Computed values

* a Si dangling bond (backed by two O and one Si) near the interface of SiO2 on Si0.75Ge0.25(110) strained to Si, 1.4 Å into the amorphous SiO2 from interface 1, total charge 0, reaction: Si-H + NH3 → Si-NH2 + H2: RPBE (remark: one path at one site in one model; an end point may not be fully relaxed; not checked against measurements) energy of the reaction's starting structure, taking the isolated uncharged passivated site plus NH3 in vacuum as zero 1.06 eV, energy of the reaction end point, taking the isolated charge-neutral passivated site plus NH3(g) as zero 1.06 eV